Calculations on manganese gallium germanide (MnGaGe) (P4/nmm) (biaxially strained by -2.4% in the (100) plane) with PET-OMat-S (machine-learned potential) yield a wavenumber of the lowest-lying optical phonon at the Brillouin zone centre (negative if imaginary) of 78.62 cm⁻¹.